Task: estimate the r2SCAN+rVV10 result for the etch step (*Si)2(*SiBr)SiBr + H2O(g) + H2O(g) → (*Si)2(*SiBr)Si(OH) + HBr(g) + H2O(g) (H2O replacing Br, with a second H2O as the proton's relay) on (2×1)-reconstructed Si(100) surface with each dimer atom capped by a single Br (simulation box with 1.18 nm² in-plane area) (remark: this method missed its lab check on barriers).
Answer: activation energy E_a with respect to the adsorbed reactant state 0.52 eV, TS energy relative to isolated reactants -0.11 eV, activation energy of the reverse reaction starting from the adsorbed products 0.61 eV and overall activation energy (maximum energy rise from any state to any later state, desorption included) 0.84 eV

Q: What does r2SCAN ΔSCF on HSE06 geometries give for a Ge atom (bonded to 1 Si at 2.50 Å and 2 Ge at 2.54 to 2.56 Å; 0.0 Å from the defect's centre; 0.1 Å into the Si0.25Ge0.75 from the interface) at a Ge dangling bond (backed by two Ge and one Si) (charge -1; 0.1 Å into the Si0.25Ge0.75 from the interface) in a stack of relaxed Si0.25Ge0.75(001) capped with SiO2 (remark: atoms' shifts narrowly missed their lab check; one small model of the interface; the alloy is an ordered stand-in)?
A: The Ge 2p core-level shift (CLS) referenced to the same atom in the defect-free cell is -1.37 eV.

Task: estimate the r2SCAN on HSE06 geometries result for a carbon-on-nitrogen substitution paired with a magnesium-on-aluminum substitution in wurtzite AlN (No. 186) (charge 0, spin 1, about Cs symmetry, nucleus: N with 4 Al at 1.88 to 1.90 Å, 2.97 Å from the atom with the most spin, mean of 2 alike) (remark: the ground state is unsure; the sign means little, as η is near 1).
Answer: quadrupolar coupling constant C_Q for nitrogen-14 0.26 MHz

Task: estimate the harmonic transition-state theory on optB88-vdW//rev-vdW-DF2 result for cyclo[CCHCHCHCH]_ads → cyclo[CCCHCHCH]_ads + H_ads at the Hf/N-terminated HfN(100) surface (remark: the same calculation in rev-vdW-DF2 missed its lab check on barriers).
Answer: log10 k_f(200 °C) in s⁻¹ -4.5, log10 k_f(300 °C) in s⁻¹ -1.5, log10 k_f(400 °C) in s⁻¹ 0.6 and log10 of the reverse rate coefficient in s⁻¹ per surface site at 300 °C, for unit coverages of the reacting species 3.2

Q: What does DD-r2SCAN give for a carbon-on-arsenic substitution paired with a boron-site vacancy in cubic BAs (No. 216) (lowest-energy configuration for each charge state) (remark: the spin is unsure; not checked against measurements)?
A: The transition level ε(-/2-) measured from the VBM is 1.09 eV, the pressure coefficient of the (-1/-2) transition level relative to the valence band maximum is -2 meV/GPa and the pressure coefficient of E_C − ε(-1/-2) is -4 meV/GPa.

Task: estimate the r2SCAN+rVV10 result for the band of the bend of OH bonded to Si (the lower in wavenumber of 2 such; one mode per cell) at the reacting site after the step O-SiH2I* + H2O → O-SiH2(OH)* + HI (earlier: SiH2I2 binds at O-H and loses I as HI) on SiO2(101) (α-cristobalite, 4.9 single silanols/nm²) (computational cell 1.6 nm² in area) (remark: such values missed their lab check in r2SCAN+rVV10; the product may have lower forms).
Answer: harmonic vibrational frequency 1034 cm^-1 and ω_harm (D in place of H) 782 cm^-1

Task: estimate the r2SCAN+rVV10 result for a parallel bilayer of CdI2-type PbBr2 with its upper layer shifted 5/12 of the cell's long diagonal from AbC CaB stacking (A/B/C lettering from the lowest plane up, upper case for anions, AbC AbC at a shift of 1/3) (remark: not checked against measurements).
Answer: bilayer energy minus that of the AbC AbC stacking sequence 11.23 meV per unit cell and perpendicular distance between facing atomic planes of neighbouring layers 3.094 Å

Q: What does HSE06 ΔSCF on r2SCAN+rVV10 geometries give for an F atom (bonded to Hf of the surface) of reacted HF (split into F (on Hf) and H (on O)) on hydroxyl-covered monoclinic HfO2(001) with a bridging OH density of 7.6 × 10¹⁴ cm⁻² (surface coverage 0.95 nm⁻²) (remark: its lab check passed, but had no case like this; other products may be lower)?
A: The F 1s BE (vs. E_vac of the adsorbate-free surface, one-point calibration to experiment) is 688.95 eV.

Task: estimate the PBEsol at r2SCAN's lattice result for a phosphorus-on-carbon substitution paired with a carbon-site vacancy in 4H-SiC (4H polytype, charge +1, Cs symmetry, atom: the defect's P, with 4 Si as neighbours).
Answer: highest single-atom vibrational wavenumber with all other atoms frozen 450 cm^-1

Q: What does r2SCAN+rVV10 give for the reaction Si-H + H2S → Si-SH + H2 of one molecule with one Si-H bond in a-Si:H with 10 at.% H (H12Si108 model) (at one typical 1.49 Å bond, attacked Si bonded to 1 H and 3 Si, leaving H bonded to 1 Si) (remark: a learned potential made the glass; some cells of the glass have a lower form)?
A: The zero-point vibrational energy correction to ΔE_rxn (from the separated molecule and glass, by-product taken out to the gas phase) is -0.07 eV.

Q: What does r2SCAN+rVV10//rev-vdW-DF2 give for the surface reaction CH3CHCH2N(CH3)CH3* → CH3CHCH2* + N(CH3)2* on θ-phase CuAl2(101) (Al/Cu termination) (remark: the same calculation in rev-vdW-DF2 missed its lab check)?
A: The intrinsic activation energy of the surface step, from the adsorbed reactant is 1.07 eV.

Task: estimate the r2SCAN+rVV10//rev-vdW-DF2 result for TaBr5* + Al* → TaBr4* + AlBr* on Al-terminated Al3Ta(110) with an Al precoverage of 17.2 per nm² (slab area 1.4 × 10⁻¹⁴ cm² per cell) (remark: the same calculation in rev-vdW-DF2 missed its lab check on clean surfaces' barriers; the saddle has no imaginary mode on a rigid slab; the clean surface was searched harder than the layer).
Answer: transition-state destabilisation relative to the clean surface, both energies referenced to the gas (positive = less stable) 0.93 eV

Q: What does rev-vdW-DF2 give for a bilayer of GaSe-type GaInS2 (S-Ga-In-S from the bottom) on SnSe2 in AbC BccB stacking (site letters run upward, cations lowercase and anions uppercase, layers constrained to equal in-plane lattice constants) (remark: not checked against measurements; sensitive to the choice of valence shells)?
A: The energy relative to AbC AbbA stacking is 7.57 meV per unit cell and the perpendicular distance between facing atomic planes of neighbouring layers is 3.086 Å.

Task: estimate the PBEsol on HSE06 geometries result for a magnesium-on-boron substitution paired with a nitrogen-site vacancy in zinc-blende BN (charge +1, spin 1/2, about C3v symmetry, nucleus: N with 4 B at 1.49 to 1.61 Å, 1.49 Å from the atom with the most spin, mean of 6 alike).
Answer: isotropic hyperfine parameter A_iso of ¹⁴N 0.17 MHz, ¹⁴N anisotropic hyperfine constant b (A∥ = a + 2b) 1.34 MHz, quadrupolar coupling constant C_Q for nitrogen-14 -0.77 MHz and site spin magnetisation (Voronoi-cell integration) 0.020 electrons

Task: estimate the PBEsol ΔSCF on r2SCAN+rVV10 geometries result for a B atom (in B2H6; bonded to 4 H) of reacted B2H6 (rearranged) on bare MgO(100) (coverage 0.71 per nm²) (remark: not checked against measurements; other products may be lower).
Answer: BE(B 1s) − BE(B 1s, B bonded to 4 H and B in B2H6 gas) -3.71 eV

Q: What does HSE06 give for a Si dangling-bond site (neighbours: two O, one Ge) near the SiO2-on-Ge(001) interface (1.1 Å inside amorphous SiO2 from interface 2, E_F set at E_V of Ge, exchange with H2 molecules) (remark: one site in one model; not checked against measurements)?
A: The formation energy starting from the H-saturated site, charge state q = +1 is 0.28 eV and the formation energy starting from the H-saturated site, charge state q = -1 is 2.43 eV.